According to r2SCAN, initial state alone, As16S17 (space group P1) (element: As) has a mean initial-state estimate of the As 3d5/2 binding energy of 40.70 eV and a range of the initial-state estimates of As 3d5/2 over the sites of 0.63 eV.